Calculated properties

ordered Sn0.2Ge0.8 (space group Imma), gallium on the tin site (Ga_{Sn}), sublattice concentration 1/6 by r2SCAN+SOC => density of electronic states g(E) within roughly 0.4 eV on either side of the Fermi level 0.117 states/eV per atom
Ta3B4 (space group Immm), bromine on the boron site (Br_{B}) (3-fold site), sublattice concentration 1/20 by PBEsol => density of electronic states g(E) within roughly 0.4 eV on either side of the Fermi level 0.349 states/eV per atom
Hf3Zr3NbN7 (space group Cm) by v2-sregTM => density of electronic states g(E) within roughly 0.4 eV on either side of the Fermi level 0.329 states/eV per atom
Sr4Au2N (space group I4/mmm) by PBEsol => density of electronic states g(E) within roughly 0.4 eV on either side of the Fermi level 0.496 states/eV per atom
Ti4Ta2CoNi (space group P4/mmm) by vdW-DF2 => density of electronic states g(E) within roughly 0.4 eV on either side of the Fermi level 1.031 states/eV per atom
Hf2ZrIr9 (space group P4/mmm) by WC => density of electronic states g(E) within roughly 0.4 eV on either side of the Fermi level 0.751 states/eV per atom
IrBiO4 (space group P2_1/c) by PBEsol => density of electronic states g(E) within roughly 0.4 eV on either side of the Fermi level 0.549 states/eV per atom
double perovskite Sr2IrCuO6, manganese on the copper site (Mn_{Cu}), sublattice concentration 1/5 by HSE06 (remark: not the ground state) => density of electronic states g(E) within roughly 0.4 eV on either side of the Fermi level 0.077 states/eV per atom, spin polarization ratio near the Fermi energy -99.94 %, cell spin magnetic moment 22 Bohr magnetons, highest spin moment of any atom 3.418 Bohr magnetons
ordered MoSi0.5Ge1.5 (space group Cm), neutral germanium monovacancy (V_{Ge}) (next to 5 Ge and 5 Mo), calculated in a cell of 36 atoms by LDA => density of electronic states g(E) within roughly 0.4 eV on either side of the Fermi level 0.381 states/eV per atom
Ba2RuRhGe2 (space group P-4m2) by HSEsol => density of electronic states g(E) within roughly 0.4 eV on either side of the Fermi level 0.475 states/eV per atom
Ba4CaInAl5 (space group P-6m2) by HSE06 => density of electronic states g(E) within roughly 0.4 eV on either side of the Fermi level 0.483 states/eV per atom
Y2Ni4ZnGe3 (space group C222) by r2SCAN+rVV10 => density of electronic states g(E) within roughly 0.4 eV on either side of the Fermi level 0.636 states/eV per atom
LaPd4Zn8 (space group C2/m), Ga substituting for Zn (14-fold site), 1 in 16 by r2SCAN+rVV10 => density of electronic states g(E) within roughly 0.4 eV on either side of the Fermi level 0.418 states/eV per atom
Hf3Ta2Ga3 (space group P6_3/mcm) by HISS => density of electronic states g(E) within roughly 0.4 eV on either side of the Fermi level 0.337 states/eV per atom
Sr2PdNi3Ge4 (space group C222) by rev-vdW-DF2 => density of electronic states g(E) within roughly 0.4 eV on either side of the Fermi level 0.582 states/eV per atom
Pt2CuAl (space group Pmmm), neutral copper monovacancy (V_{Cu}), calculated in a cell of 32 atoms by r2SCAN+SOC => density of electronic states g(E) within roughly 0.4 eV on either side of the Fermi level 0.272 states/eV per atom
NbAsTe (space group C2/m) by PBEsol => density of electronic states g(E) within roughly 0.4 eV on either side of the Fermi level 0.658 states/eV per atom
ordered Y6PbAs3.5Sb3.5 (space group R-3), distant dopant pair by PBEsol => density of electronic states g(E) within roughly 0.4 eV on either side of the Fermi level 0.311 states/eV per atom, pair interaction energy E_int (negative values indicate attraction) -0.035 eV
CaLa2Zn3 (space group P4/mmm) by r2SCAN+SOC => density of electronic states g(E) within roughly 0.4 eV on either side of the Fermi level 0.774 states/eV per atom
Pd3Te2 (space group R32), neutral palladium-on-tellurium antisite defect (Pd_{Te}), calculated in a cell of 35 atoms by AM05 => density of electronic states g(E) within roughly 0.4 eV on either side of the Fermi level 0.508 states/eV per atom
HfTaSe3Te (space group P3m1), neutral tantalum-on-hafnium antisite defect (Ta_{Hf}), calculated in a cell of 24 atoms by r2SCAN+D3(BJ) => density of electronic states g(E) within roughly 0.4 eV on either side of the Fermi level 0.432 states/eV per atom
BaPtGaPbGe (space group Aem2) by HSE12s => density of electronic states g(E) within roughly 0.4 eV on either side of the Fermi level 0.324 states/eV per atom
ScRuAl5 (space group P4/mmm) by LAK => density of electronic states g(E) within roughly 0.4 eV on either side of the Fermi level 0.348 states/eV per atom
Fe3CoPt2Ni2 (space group Pmmm), neutral nickel monovacancy (V_{Ni}) (next to 8 Fe and 4 Pt), calculated in a cell of 32 atoms by PBEsol => density of electronic states g(E) within roughly 0.4 eV on either side of the Fermi level 0.914 states/eV per atom, spin polarization ratio near the Fermi energy -33.26 %, cell spin magnetic moment 47.55 Bohr magnetons, highest spin moment of any atom 2.894 Bohr magnetons